1. C18H8F2S2 (#14): r²SCAN+rVV10 NN C–H separation 1.08 Å, NN C–F separation 1.35 Å, NN C–C separation 1.38 Å, NN C–S separation 1.74 Å